{"formula": "Si0.5Ge0.5(100)-(2×1), with one Cl on each dimer atom", "case": "etch step (*Ge)(*GeCl)(*Si)SiCl + H(g) → Si-H-Ge, with the radical bridging the two atoms whose bond has parted (H• breaking the Si-Ge back bond, from the Si side), 1.22 nm² cell", "xc": "r2SCAN+rVV10", "remark": "a structure isn't fully relaxed; its electronic state is in doubt; one random arrangement of the alloy", "zero-point energy correction to the reaction energy, from separated reactants to product [eV]": 0.15}